Simulation summary

r2SCAN+U run on Li4Fe3GaO8 (R-3m) finished: VB1–VB2 splitting in the spin channel of the VBM = 0.00 eV
r2SCAN run on orthorhombic Pd4Se (Fdd2, orthorhombic) finished: d_NN(Pd–Se) = 2.44 angstrom
r2SCAN run on tetragonal InRh2La2 (P4/mbm, tetragonal) finished: indium electric field gradient (V_zz) = 6.32 ×10²¹ V/m², asymmetry parameter of the electric field gradient at In = 0.00, modulus of the indium nuclear quadrupole coupling e²Qq/h = 118 MHz, highest In NQR frequency = 19.7 MHz
r2SCAN run on monoclinic GdDyO4H2 (Pm, monoclinic) finished: VB1–VB2 splitting in the spin channel of the VBM = 0.31 eV